According to HSE06, C3H4N2O2 (No. 15) has a theoretical Eg of 5.56 eV. According to r2SCAN, Cu2NiSnS4 (copper nickel tin sulfide) (No. 1) has a Drude plasma energy ħΩ_p of 0.94 eV, a r.m.s. Fermi speed of 2.48 ×10⁵ m/s, a resistivity–mean free path product (ρλ) of 153 ×10⁻¹⁶ Ω m², a minimum unscreened plasma frequency of 0.36 eV, a largest principal plasma frequency of 1.39 eV and a resistivity–mean free path product along the best axis of 80.2 ×10⁻¹⁶ Ω m².